At the DFT-HSE06 level, an added Hf atom (bonded to 6 O at 1.96 to 2.55 Å; 1.0 Å into the amorphous SiO2 from the interface) at interstitial Hf (charge +2; 1.0 Å into the amorphous SiO2 from the interface) in a stack of m-HfO2(001)/a-SiO2 heterostructure (remark: one small model of the interface; includes a wider rearrangement of the stack; atoms move off their sites) shows a ground-state intrinsic atomic orbital charge q_IAO of Hf of 1.61 e.

According to DFT-HSE06, a Hf atom (bonded to 6 O at 2.03 to 2.33 Å and 1 As at 2.82 Å; 1.7 Å into the amorphous HfO2 from the interface) in a stack of HfO2 on GaAs(110) (remark: one small model of the interface) has a ground-state intrinsic atomic orbital charge q_IAO of Hf of 1.49 e.

According to HSE06 on HSE06+D3(BJ) geometries, a Hf atom (bonded to 5 O at 2.00 to 2.08 Å and 1 Se at 3.15 Å; 1.6 Å into the amorphous HfO2 from the interface) in a stack of a-HfO2-coated WSe2 monolayer (remark: one small model of the interface) has a ground-state intrinsic atomic orbital charge q_IAO of Hf of 1.49 e.

At the DFT-HSE06 level, a Hf atom (bonded to 7 O at 2.09 to 2.34 Å; 4.9 Å into the amorphous HfO2 from the SiO2/HfO2 interface nearest the channel's upper face) in a stack of Al-doped HfO2/SiO2 on Si(001) (remark: one small model of the interface) shows a ground-state intrinsic atomic orbital charge q_IAO of Hf of 1.58 e.